Task: estimate the HISS result for vacant O site near the boundary between non-crystalline HfO2 and non-crystalline In3GaZn2O8 (mixed Ga/Zn coordination (3 Ga, 1 Zn), 5.0 Å inside a-In3GaZn2O8 from interface 1) (remark: one site in one model; one charge is only metastable; the glass itself may hold the carrier; the defect moves or rebonds away from this site; a lower structure may be missing; the same calculation in HSE06 missed its lab check).
Answer: +2/0 CTL referenced to the VBM of amorphous In3GaZn2O8 3.76 eV

Q: What does HSE06 hybrid DFT give for Al on In's site with added H near the interface of amorphous Al2O3 on amorphous In3GaZn2O8 (6.6 Å into the amorphous In3GaZn2O8 from interface 1) (remark: one site in one model; the glass itself may hold the carrier; includes a wider rearrangement of the stack; this method missed its lab check)?
A: The +3/+1 CTL referenced to the VBM of amorphous In3GaZn2O8 is 0.67 eV.